Q: What does r²SCAN give for a (10-10) slab of ScNbInC (space group P6_3mc, hexagonal) (14.1-Å-thick slab)?
A: The E_vac − EF is 3.4 eV.

Task: estimate the LDA result for a two-dimensional structure of CdI2-type ferrous bromide (2 ML).
Answer: E_vac − EF 5.1 eV

Q: What does r2SCAN+SOC give for a two-dimensional structure of AgCdSb3 (space group I4mm, tetragonal) (3 ML) (remark: doubtful)?
A: The E_vac − EF is 4.9 eV.

Q: What does r2SCAN+rVV10 give for a two-dimensional structure of MoReS4 (space group Pm, monoclinic) (2 ML)?
A: The E_vac − EF is 4.6 eV.

Q: What does PBE give for the (11-20) surface of FeCo (space group P-6m2) (7.3 Å film) (remark: doubtful)?
A: The E_vac − EF is 4.4 eV.

Task: estimate the PBE result for a (10-10) slab of MnFeTe2 (space group P-3m1, trigonal) (14.4-Å-thick slab).
Answer: E_vac − EF 4.6 eV

Q: What does PBE give for a (0001) slab of hcp lutetium (16.1-Å-thick slab)?
A: The E_vac − EF is 3.5 eV.
Measurements on Lu (hcp, P63/mmc) find a work function of 3.3 eV.

Q: What does LDA give for a (100) slab of niobium diarsenide (space group C2/m, monoclinic) (8.2-Å-thick slab)?
A: The E_vac − EF is 4.9 eV.

Task: estimate the PBE result for a (001) film of MoFe2B4 (about 12 Å thick).
Answer: E_vac − EF 4.6 eV

Q: What does r²SCAN give for the (10-10) surface of Hf2TiC3 (space group P-3m1) (8.3 Å film)?
A: The E_vac − EF is 3.6 eV.

Task: estimate the PBE+D3(BJ) result for a (010) slab of AgCuAl2 (space group Cm, monoclinic) (5.9-Å-thick slab).
Answer: E_vac − EF 4.1 eV

Q: What does RPBE give for a (010) slab of Ni2PAs (space group C2/m, monoclinic) (5.2-Å-thick slab)?
A: The E_vac − EF is 4.5 eV.

Q: What does SCAN give for the (110) surface of Cu (space group Fm-3m) (8.7 Å film)?
A: The E_vac − EF is 4.4 eV.
In the lab, it shows a work function of 4.5 eV (single crystal, (110) face, angle-resolved photoemission).

Q: What does r²SCAN give for a two-dimensional structure of BiVP2Br2 (space group Pm, monoclinic) (layer count 1) (remark: doubtful)?
A: The E_vac − EF is 5.9 eV.

Q: What does LDA give for a neutral missing gallium atom in a sheet of gallium(II) selenide (36-atom supercell)?
A: The E_vac − EF is 5.7 eV.

Q: What does PBE give for a (110) slab of TaTiC2 (space group P4/mmm, tetragonal) (11.0-Å-thick slab)?
A: The E_vac − EF is 3.6 eV.

Task: estimate the PBEsol result for a (010) slab of TaNbP4 (space group Cm, monoclinic) (4.9-Å-thick slab).
Answer: E_vac − EF 4.4 eV

Task: estimate the r²SCAN result for a slab cut parallel to the (001) plane of CoAl2 (around 8 angstroms thick, outermost aluminum swapped out for gallium).
Answer: E_vac − EF 4.3 eV

Q: What does r²SCAN give for a (110) slab of TiCrN2 (space group P4/mmm, tetragonal) (6.3-Å-thick slab)?
A: The E_vac − EF is 3.3 eV.

Q: What does PBE give for a (110) slab of rock-salt hafnium mononitride (8.0-Å-thick slab)?
A: The E_vac − EF is 3.8 eV.
In experiments on HfN (Fm-3m), the work function is 3.7 eV.

Q: What does r²SCAN give for the (100) surface of MnP-type PdSi (space group Pnma) (11.1 Å film)?
A: The E_vac − EF is 4.9 eV.

Q: What does r²SCAN give for a (100) slab of ZrCuSiP (space group P4/nmm, tetragonal) (5.3-Å-thick slab)?
A: The E_vac − EF is 4.7 eV.

Q: What does LDA give for the (001) surface of W2MoSi6 (space group C222) (13.3 Å film)?
A: The E_vac − EF is 4.7 eV.

Q: What does r²SCAN give for a (001) slab of WMo2Si6 (space group C222, orthorhombic) (19.8-Å-thick slab)?
A: The E_vac − EF is 4.1 eV.